Calculated properties

r²SCAN+rVV10 predicts that ScTe [#194] has a formation enthalpy of -1.35 eV atom⁻¹.
r²SCANh predicts that Cu16Mo7O28(SeO4) [I222] has a calculated E_gap of 2.34 eV.
r2SCAN predicts that quadruple perovskite CaCu3Mn4O12 [Im-3] has a G-modulus of 136 GPa and a Young modulus of 341 GPa.
r²SCAN+rVV10 predicts that the (110) face of Ga₂TeS₂ [#109] has a semilocal EA of 3.38 eV and an ionisation potential from a semi-local functional of 5.82 eV.
r²SCAN+rVV10 predicts that BaN₂ [#15] has a density of 5.02 g cm⁻³, a decomposition energy (negative if stable) of -256 meV per atom, an E_coh per atom of 4.70 eV atom⁻¹ and a DOS at the Fermi level of 0.22 per eV per atom.
r2SCAN gives Mg₂GaPN₄ [#7] an energy gain upon hole self-trapping of 0.16 eV and an ε_STH − ε_VBM of 0.70 eV.
r²SCAN+U+rVV10 predicts that MnGa2I8 [C2/m] has a formation enthalpy of -0.62 eV atom⁻¹.
r2SCAN gives a dilute O solute in ScC [#62] a solution energy of O on the C site of -4.41 eV, an enthalpy of solution of O substituting for C at the solubility limit of 2.08 eV and a change in supercell volume on replacing one carbon atom with oxygen of 0.4 Å^3.
r2SCAN predicts that Mn₂Pd₆Cu [#136] has a mean atomic volume of 14.5 Å³ per atom.
r2SCAN gives the (110) face of Ba₃ZnAl₄ [#59] a work function of 2.22 eV.
the study of doping limits (r²SCAN+rVV10, against HSE06's band edges) gives ottemannite (Sn₂S₃) a p-type doping limit above the VBM of -0.04 eV, an n-type Fermi-level pinning position below the conduction band edge of -0.08 eV and a minimum of the electron and hole doping limits of -0.08 eV.
r²SCAN+rVV10 predicts that Na2BaSi2O6 [P21] has a calculated E_gap of 5.02 eV.
r2SCAN gives β-MoB2 [R-3m] a G-modulus of 237 GPa and a Young modulus of 567 GPa. Measurements on MoB2 (phase not stated) find a Young's modulus of 569 GPa.
r²SCAN, against HSE06's band edges predicts that a Li_Mg center in olivine Mg₂SiO₄ has an acceptor level above the VBM of 1.85 eV, a distance of the deepest charge transition level from the closer band edge of 1.85 eV, a photon energy ħω_max at the maximum of the defect emission band of 3.46 eV and a classical capture barrier of 2.15 eV.
HSE06 gives Ge2Te3 [P-31c] a calculated smallest direct gap of 1.16 eV and a bandgap calculated with spin–orbit coupling (SOC) of 0.89 eV.
r2SCAN predicts that Mn10Pb3Si3 [Cm] has a G-modulus of 25 GPa and a Young modulus of 65 GPa.
r2SCAN predicts that Cr₃GeC [#63] has a mean atomic volume of 11.8 Å³ per atom.
r2SCAN predicts that the (10-10) face of Ti₃NbAl₂C₂ [#156] has a surface energy per unit area of 2.11 J/m^2.
r²SCAN+U gives Li₂NiO₃ [#12] a mean atomic volume of 7.9 Å³ per atom.
r2SCAN predicts that LaAlTeO₆ [#163] has a magnetic moment of 0.00 μ_B/atom.
r2SCAN predicts that La₃Ni₆Ga₂ [#229] has a bulk modulus B of 86 GPa.
HSE06 gives HgInPSe [#160] a calculated E_gap of 0.64 eV.
LDA predicts that the (10-11) face of Ti₃SnC₂ [#194] has a surface energy per unit area of 2.30 J/m^2.
r2SCAN predicts that the (131) face of Nd₂CuSn₆ [#65] has a surface energy per unit area of 0.77 J/m^2.
r²SCAN+rVV10 predicts that In₄SbP₃ [#38] has a bulk modulus B of 62 GPa.
r2SCAN gives SrPbO₂ [#11] a r2SCAN electronic dielectric constant of 4.57.
r2SCAN gives Sr₂Au₆Si₃ [#189] a magnetic moment of 0.00 μ_B/atom.
r2SCAN gives BaTiTeO6 [P312] a magnetic moment of 0.00 μ_B/atom.
r2SCAN gives C36 ZrFe₂ a bulk modulus B of 135 GPa. Measurements on ZrFe2 (C15, Fd-3m) find a bulk modulus of 148.2 GPa (0.9% porosity, ultrasonic velocities).
r2SCAN gives the (102) surface of Pt5Be3 [P4/mmm] a work function of 5.01 eV.
HSE06 gives Ra₂Sn [#62] a calculated E_gap of 0.24 eV.
PBEsol predicts that B2 NiAl has an area-weighted mean surface energy from the Wulff construction of 1.815 J/m^2, a flatness of the equilibrium crystal shape of 1, an elongation of the equilibrium crystal habit of 1, an equilibrium morphology sphericity of 0.91 and an energy of formation of a 5 nm nanocrystal of -0.495 eV atom⁻¹.